Simulation summary

crystal, symmetry, case, functional, strong-absorption onset (α = 10 μm⁻¹) [eV], 589 nm reflectivity [%], index of refraction at 589 nm, k (589 nm), index of refraction at 193 nm, k (193 nm)
lead tin zinc sulfide (Pb2SnZnS4), "P4/mmm, tetragonal", -, HSE06, 1.877, 44.34, 4.778, 0.975, 1.175, 1.878
Zn4SSeTe2, "I-42m, tetragonal", -, PBE0, 3.927, 21.15, 2.703, 0.000, 3.679, 2.489
magnesium mercury sulfide (MgHg2S3), "Cm, monoclinic", ordered variant in Cm, PBEsol, 1.989, 25.13, 2.902, 0.528, 2.234, 1.479
silver tetracyanoborate (AgBC4N4), "P-43m, cubic", -, HSE06, 6.118, 4.638, 1.549, 0.000, 1.884, 0.464